1. gas-phase reaction Hf(OMe)3(OiPr) → Hf(OMe)2(OiPr) + OMe: ωB97M(2)//PBE0-D3(BJ) (remark: not checked against measurements) bond dissociation enthalpy, ΔH_298 485.2 kJ/mol
2. amorphous-like RuO$_2$ layer on Ru(0001) with 3.8 surface OH per nm² (modelling Ru's native oxide), reaction O-[C4H12NSi]* + MoCl5 → O-MoCl4* + [C4H12NSi]Cl at a full inhibitor layer of bis(dimethylamino)dimethylsilane (bound by SiMe2(NMe2)2 + H* → SiC4H12N* + C2H7N; 1.9 per nm²), slab cell with a surface area of 1.57 nm²: r2SCAN+rVV10 (remark: not checked against measurements; a structure isn't fully relaxed; from a constrained structure, not a true saddle; its electronic state is in doubt; one patch of a glass that a learned potential made; the adsorbed precursor is ionized, so this holds only at about one per cell; the true top may be higher) activation energy from the adsorbed state 2.45 eV
3. regular In-O bond near the a-Al$_2$O$_3$/a-InGaZnO$_4$ interface, 3.3 Å into the amorphous InGaZnO4 from interface 2, total charge 0, reaction: In-O + HF → In-F + H-O: RPBE (remark: one path at one site in one model; not checked against measurements) energy change from the isolated neutral site and gaseous HF to the final state -0.02 eV
4. 3C-carborundum, copper substituting for carbon: r2SCAN meta-GGA (remark: the spin is unsure) number of unpaired electrons (q = +3) 0.0, number of unpaired electrons (q = +2) 1, local magnetic moment on the Cu atom in charge state +2, within its PAW sphere 0.15 μB
5. gas-phase dissociation RuMeF2⁻ → RuMeF⁻ + F: ωB97M-V//ωB97X-D3(BJ) (remark: not checked against measurements; a structure keeps a stray imaginary mode) energy of dissociation at 0 K 4.76 eV
6. Si$_2$N$_2$O (amorphous), reaction Si-N + H2O → Si-OH + H-N of one molecule with one Si-N bond, breaking one 1.88 Å bond, chosen for its low saddle-point energy, between an attacked Si with 4 N ligands and a leaving N linking 3 Si at 89° and 156° to the bond: PBE0-D3(BJ) on r2SCAN+rVV10 geometries (remark: not checked against measurements; a learned potential made the glass) energy of the molecular precursor state relative to the gas-phase molecule plus the empty glass -0.08 eV
7. amorphous In-Zn oxide (In:Zn = 1:1), O atom (bonded to 2 In and 1 Zn; 2.86 Å from the defect) at an O vacancy (charge 0; the missing O was bonded to 2 In and 1 Zn; nearest metals In at 1.7 Å, Zn at 2.0 Å, In at 2.2 Å, In at 3.1 Å and Zn at 3.8 Å): HSE06 on r2SCAN geometries (remark: such values missed their lab check; a learned potential made the glass) C_Q (e²qQ/h) of ¹⁷O 6.11 MHz
8. the aqueous cleavage of the Si-Si bond of Si(SiH3)2F-SiH3 (a cluster model of silicon) by HF2⁻, 3 further explicit waters, etchant at 1 mol/L, associative path: ωB97M-V/SMD//B3LYP-D4 (remark: this method missed its lab check; no saddle was found, so a constrained structure stands in for it) electronic energy ΔE of the first TS (formation of the silicon-fluorine bond) with the isolated reactants as zero -13.2 kJ/mol
9. amorphous Si3N4, one Kr atom, at one cell's bottleneck, in a ring of 5 Si and 5 N atoms, centred 1.68 Å from the nearest atom of the undisturbed glass, closest contact Kr to Si 2.39 Å: r2SCAN+rVV10 (remark: not checked against measurements; a learned potential made the glass; bonds of the glass change; a lower path may be missing) activation energy for permeation, from the gas phase to the top of the easiest path through the glass 8.85 eV, diffusion energy barrier ΔE$_{diff}$ (top of the easiest pathway through the glass, with the lowest-energy site as zero) 7.18 eV, zero-point energy correction to the permeation barrier 0.03 eV
10. Al(CH3CH(CH2)CH3)2* + RhCl(PF3)2* → Al(CH3CH(CH2)CH3)2Cl* + Rh(PF3)2* on the Al/Rh-terminated RhAl(110) surface: r2SCAN+rVV10//rev-vdW-DF2 (remark: this method puts whole depositions too far uphill; an adsorbate has partly split) ΔE$_{rxn}$ (species adsorbed separately) -0.85 eV
11. clean TiN(100), reaction [C2H3O2]* + MoO2Br2 → Br* + [C2H3O2]MoO2Br* at a full inhibitor layer of acetic acid (bound by AcOH → C2H3O2* + ½ H2; 5.6 per nm²), slab cell with a surface area of 1.78 nm²: optB88-vdW//r2SCAN+rVV10 (remark: not checked against measurements; from a constrained structure, not a true saddle; the constraint may raise the top) transition-state level, with the zero of energy at the separated reactants 0.54 eV
12. Rh(CH$_2$CHCH$_2$)$_3$* → Rh(CH$_2$CHCH$_2$)$_2$(CH$_2$CCH$_2$)* + H* step on the Si-terminated RhSi(011) slab (MnP prototype, axes b < a < c): harmonic transition-state theory on r2SCAN+rVV10//rev-vdW-DF2 (remark: the same calculation in rev-vdW-DF2 missed its lab check on barriers) base-10 logarithm of the forward reaction rate constant in s⁻¹ at 200 °C 5.8, base-10 logarithm of the forward reaction rate constant in s⁻¹ at 300 °C 7.1, base-10 logarithm of the forward reaction rate constant in s⁻¹ at 400 °C 8.1, log10 of the reverse rate constant in s⁻¹ at 300 °C, per site at unit coverages -4.9, log₁₀ of the surface reaction probability per collision from the gas phase at 300 °C 0.0
13. second intermediate in the aqueous cleavage of the Si-O bond of Si(OH)2F-OSiH3 (a cluster model of SiO2) by HF with HCl, 3 further explicit waters, etchant at 1 mol/L, its parts already together, associative path; at this point: adduct: B3LYP-D4/C-PCM length of the Si–O bond to the leaving group 1.863 Å
14. wz-AlN:Mg,Zr with 8.33% Mg and 8.33% Zr as percentages of all cation sites, (0001) epitaxial film, -2% biaxial strain, alloy modeled by one Al$_{40}$Mg$_4$Zr$_4$N$_{48}$ SQS: r2SCAN+rVV10 mean Z*$_⊥$(Al), perpendicular to c 2.56 e, average Born effective charge of Al, ∥ c 2.70 e, mean Z*$_⊥$(Mg), perpendicular to c 1.84 e, average Born effective charge of Mg, ∥ c 2.05 e, mean Z*$_⊥$(Zr), perpendicular to c 3.86 e, average Born effective charge of Zr, ∥ c 4.14 e
15. vacuum-separated HfO$_2$ (111) slab containing 5 cation planes and constructed from the non-centrosymmetric orthorhombic structure (space group Pca2_1), polar axis along c, 3 NH$_3$ adsorbed on each surface per 45 Å² cell: r2SCAN+rVV10 (remark: not checked against measurements) ⟨d$_M$–O⟩ for μ_4-O at the positive polar surface 2.19 Å, average Bader charge of 4-fold coordinated O on the positive polar surface -1.35 e
16. anatase TiO$_2$:Zr (1 Zr_Ti per 8 f.u.), (001) film at +2% biaxial strain, space group P2, the ideal anatase cell's axes a ≤ b: GGA-PBEsol (remark: not checked against measurements; the cell is polar, so this may be a frozen ferroelectric's response; includes local shifts around the defects) polarization estimated from nominal ionic charges 2.4 μC/cm²
17. non-crystalline In-Ga oxide of metal composition In:Ga = 1:1, Ga atom (bonded to 4 O at 1.78 to 1.93 Å), pristine structure from quench run 3: LAK on r2SCAN geometries (remark: such values missed their lab check; a learned potential made the glass; the sign means little, as η is near 1) ⁷¹Ga QCC (C_Q) -21.8 MHz
18. non-polar orthorhombic (Pbcn) HfO2 with Sm on 6.25% of the cation sites and compensating vacancies on 1.56% of the O sites, stress-free, one quasi-random Hf30Sm2O63 cell: r2SCAN+rVV10 cell volume normalised by the number of cation sites 36.39 Å³
19. c-elemental silicon, defect pair of platinum on a lattice site and boron on a lattice site, q = -1: r2SCAN meta-GGA (remark: such values missed their lab check; one k-point can split like atoms by about 0.3 eV; the frozen core may make Si's shifts 10 to 20% too large) mean initial-state Si 2p binding energy shift of 2 atoms at 4.5 Å from the defect centre, relative to the pristine crystal -0.30 eV, initial-state shift in Si 2p core-electron binding energy (ΔCEBE) from its perfect-crystal value, for a single atom 4.6 Å from the defect center -0.52 eV, initial-state shift in Si 2p core-electron binding energy (ΔCEBE) from its perfect-crystal value, for a single atom 5.2 Å from the defect center -0.41 eV
20. transition state of the gas-phase reaction HfCpCl3 + SiH(OSiH3)3 → HfHCpCl2 + SiCl(OSiH3)3, singlet path; second reactant: a molecular model of a hydride; surface modeled: silica: ωB97X-D3(BJ) (remark: another of the model's groups binds in the highest saddle, which may lie too low) Hf···Cl separation in the bond undergoing cleavage 2.70 Å, Mayer bond order of the breaking Hf–Cl bond 0.44, Si···H separation in the bond undergoing cleavage 1.59 Å, Mayer bond order of the breaking Si–H bond 0.57, forming Hf–H bond length 2.01 Å, Hf–H Mayer bond order (forming bond) 0.36
21. gaseous RuMeCl, name: chloro(methyl)ruthenium: ωB97X-D3(BJ) (remark: a ground state's spin is unsure) r(Ru-C) 2.074 Å, r(Ru-Cl) 2.278 Å, angle C-Ru-Cl 162 degrees
22. adsorbate-free rutile-type TiO$_2$(110), reaction Ti(hfac)3* + Hhfac(g) → Ti(hfac)4* + H* (on O) at a top Ti atom (originally bonded to 5 O), A = 1.15 nm² per surface cell: r2SCAN+rVV10 (remark: not checked against measurements; a state may be metastable; crowded by its periodic images; sensitive to the slab's thickness) ΔE$_{uptake}$ of the ligand -0.49 eV
23. a-InGaZnO$_4$, O atom (of a hydroxyl; neighbours Ga at 2.00 Å (which has 5 O), In at 2.28 Å (5 O); H at 0.982 Å; 0.98 Å from the defect) at interstitial H (charge +1; as a hydroxyl; nearest metals Ga at 2.4 Å, In at 2.6 Å, Ga at 2.8 Å, Ga at 2.9 Å and Zn at 3.0 Å): r2SCAN with half a core hole (remark: such values missed their lab check; a learned potential made the glass; includes a lasting rearrangement of the glass) change in oxygen K-edge X-ray absorption onset energy from that of the same atom without the defect 1.74 eV, shift of the intensity-weighted mean energy of the O K-edge absorption vs. the same atom with the defect absent 1.11 eV
24. (Y, P) co-doped anatase TiO$_2$ (1 Y_Ti + 1 P_Ti in 8 f.u.), most stable configuration found, fully relaxed cell, Cm symmetry, parent anatase axes a ≤ b: r2SCAN+rVV10 (remark: not checked against measurements; the anatase cell is partly reconstructed; includes local shifts around the defects) mean Ti polar displacement along the a axis 0.000 Å, average polar shift of Ti in the b direction 0.243 Å, mean polar displacement Δ_Ti along c 0.104 Å, polarization estimated from nominal ionic charges 6.3 μC/cm²
25. wurtzite aluminium nitride, interstitial nitrogen, Cs geometry, charge q = +1: RPBE at r2SCAN's lattice N-N bond distance at the defect site 1.283 Å
26. non-crystalline Ga-Zn oxide of metal composition Ga:Zn = 1:5, Zn atom (bonded to 3 O and 1 H; to 4 O without the defect; 1.74 Å from the defect) at an O vacancy holding one H (charge -1; as H on metal; the missing O was bonded to 1 Ga and 2 Zn; nearest metals Zn at 1.8 Å, Zn at 2.1 Å, Zn at 2.7 Å, Zn at 2.7 Å and Ga at 2.9 Å): r2SCAN meta-GGA (remark: such values missed their lab check; a learned potential made the glass; metals trap two of the electrons, and in HSE06 such forms are almost never as stable as charge +1) ⁶⁷Zn quadrupolar coupling constant C_Q -23.0 MHz, quadrupolar asymmetry parameter η$_Q$ 0.44
27. amorphous In-Ga-Zn oxide (In:Ga:Zn = 2:1:3), O atom (bonded to 1 In and 2 Zn; to 2 In and 2 Zn without the defect; 2.75 Å from the defect) at interstitial H (charge -1; as a hydroxyl; nearest metals Zn at 2.5 Å, Zn at 2.5 Å, Zn at 2.6 Å, In at 2.7 Å and In at 2.7 Å): r2SCAN meta-GGA (remark: such values missed their lab check; a learned potential made the glass; metals trap two of the electrons, and in HSE06 such forms are almost never as stable as charge +1; includes a lasting rearrangement of the glass) C_Q (e²qQ/h) of ¹⁷O 4.07 MHz, quadrupolar asymmetry parameter η$_Q$ 0.17
28. PbTiO$_3$ in its defect-pyrochlore form, at equilibrium lattice parameters: GGA-PBEsol (remark: not checked against measurements; functionals give different forms of the perovskite cell; the defect-pyrochlore cell's phonons weren't tested) ΔE vs. perovskite 442.9 meV per formula unit
29. perovskite phase of SrTiO$_3$, (110) film clamped to the lattice of SrMoO3, space group Cc, pseudocubic axes a ≤ b, single domain at 0 K and fixed strain: DFT-LDA (remark: the same calculation in r2SCAN+rVV10 missed its lab check; seems to include a switch that may be irreversible; the cell is polar, so this may be a frozen ferroelectric's response; omits the quantum motion that keeps real SrTiO3 non-polar) large-signal out-of-plane permittivity over ±1 MV/cm 233, induced out-of-plane polarisation at a field of 1 MV/cm, in the stiffer sense 12.24 μC/cm², dielectric energy storage density under 1 MV/cm perpendicular to the film for the stiffer field sign 5.06 J/cm³
30. bare W(110), surface W atom (bonded to 10 W, and to C of the adsorbate; 0.1 Å above the adsorbate-free surface's top heavy atom; one of 2 alike) beside reacted CO2 (split into CO (on W) and O (on W)), coverage 0.88 per nm²: PBEsol ΔSCF on r2SCAN+rVV10 geometries (remark: its lab check passed, but had no case like this; other products may be lower) BE(W 4f7/2) relative to the Fermi edge with single-line experimental calibration 31.23 eV, binding energy offset of the tungsten 4f7/2 photoemission peak from the substrate's own peak -0.16 eV
31. AlP (F-43m), 90° Shockley partial, Burgers vector 1/6⟨112⟩, line along ⟨110⟩, glide plane (111), core structure: glide set, with the single-period reconstruction, dipole array with cores 19 Å apart: HSE06 on r2SCAN geometries (remark: this method missed its lab check; the cell has little or no gap, so it may not be converged) topmost filled level over both cores, measured from the top of the bulk valence band, at a bulk gap of 2.28 eV 1.24 eV, energy of the lowest empty state with respect to the top of the bulk valence band, taken over both cores, at a bulk energy gap of 2.28 eV 1.58 eV
32. V_O defect in the interface region of a-SiO$_2$ on a-InGaZnO$_4$, distance to interface 2 = 0.7 Å, in a-InGaZnO$_4$, neighbors 1 × In, 1 × Si, 1 × Zn, E$_F$ − E$_{VBM}$(a-InGaZnO$_4$) = 0, μ from the O$_2$ molecule: HISS (remark: one site in one model; not checked against measurements) formation energy (q = +1) 1.69 eV, formation energy (q = 0) 5.38 eV